TaNbGe4 (C2/m), (110) surface, 9.4 Å film; r²SCAN; work function Φ: 4.80 eV
HfPdCuIn(110) surface (F-43m), 9.1 Å thick; r²SCAN; work function Φ: 4.28 eV
Pd5Se4(100) surface (P2_1/c), 12.9 Å thick; vdW-DF2; work function Φ: 5.57 eV
SrRh2Ga2 (Fddd), (010) surface, 10.5 Å film; GGA-PBEsol; work function Φ: 3.97 eV